Within r²SCAN+rVV10, RbZnSb [P6̄m2] is found to have a me* of 0.09 mₑ.

Within r²SCAN, La₂ZnSnS₅ [Cmc2₁] is found to have a me* of 1.10 mₑ.

K₃La₂PrS₆ [C2/m] was studied in r²SCAN+rVV10, where its me* equals 0.65 mₑ.

Li₂AgP₂O₇ [C2/c] was studied in r²SCAN, where its me* equals 21.00 mₑ.

Within r²SCAN, Rb₂PaUO₆ [P4/mmm] is found to have a me* of 2.60 mₑ.

Within r²SCAN+rVV10, K₂SiO₂(OH)₂·5H₂O [P2₁] is found to have a me* of 0.52 mₑ.

KLuO2 [R-3m] was studied in r²SCAN, where its me* equals 0.64 mₑ.

Fe-langasite Ba₃Fe₃TaSi₂O₁₄ was studied in r²SCAN+U, where its me* equals 13.00 mₑ.

Within r²SCAN, trigonal chromium(III) sulfide is found to have a me* of 0.80 mₑ.

Within r²SCAN, BaCuH₃ [Cmc2₁] is found to have a me* of 1.20 mₑ.

Within r²SCAN+rVV10, Rb₅TaTl₂As₄ [Pnma] is found to have a me* of 2.80 mₑ.

Within r²SCAN+rVV10, CsCdHSe₂ [Cmme] is found to have a me* of 0.25 mₑ.

Within r²SCAN+rVV10, Ba₆As₃P [P2₁/c] is found to have a me* of 0.29 mₑ.

Within r²SCAN+rVV10, FrH₂Cl [Pmmn] is found to have a me* of 0.48 mₑ.

NH₄ZrF₅·H₂O [P2₁/c] was studied in r²SCAN+rVV10, where its me* equals 35.00 mₑ.

Within r²SCAN, Ho₂UN₄ [Pbam] is found to have a me* of 3.20 mₑ.

Within r²SCAN+rVV10, Cs₃NdAc₂Te₆ [C2/m] is found to have a me* of 0.50 mₑ.

K2OsF6 [P-3m1] was studied in r²SCAN, where its me* equals 30.00 mₑ.

Within r²SCAN, Ba₃Bi₂O₆ [I4/mmm] is found to have a me* of 0.63 mₑ.

CaMg₆NiO₈ [P4/mmm] was studied in r²SCAN+U, where its me* equals 4.90 mₑ.

Within r²SCAN+U+rVV10, Rb₃AgCo₂Cl₈ [P3̄m1] is found to have a me* of 9.40 mₑ.

Sr₂Co₃O₈ [P1̄] was studied in r²SCAN+U, where its me* equals 28.00 mₑ.

LiAg₃Mn₂O₆ [C2/m] was studied in r²SCAN+U, where its me* equals 0.77 mₑ.

Rb2GeVF6 [Fm-3m] was studied in r²SCAN+U, where its me* equals 0.88 mₑ.

Within r²SCAN, K₃Np₂O₅F₂ [I4/mmm] is found to have a me* of 6.70 mₑ.

UP2S7 [Fddd] was studied in r²SCAN+rVV10, where its me* equals 38.00 mₑ.

Within r²SCAN, BaSrCu₂O₄ [Amm2] is found to have a me* of 2.70 mₑ.

TbYCr₂O₈ [F222] was studied in r²SCAN+U, where its me* equals 4.10 mₑ.

Within r²SCAN, Sr₂CeCu₂Se₅ [C2/m] is found to have a me* of 22.00 mₑ.

Within r²SCAN+rVV10, LiPd(IO3)4 [P-1] is found to have a me* of 4.10 mₑ.

Within r²SCAN, Y₂NpO₆ [P4₂/mnm] is found to have a me* of 5.30 mₑ.

Within r²SCAN+rVV10, C₂₆H₂₈Cl₂N₄O₂RuS₂ [C2] is found to have a me* of 5.80 mₑ.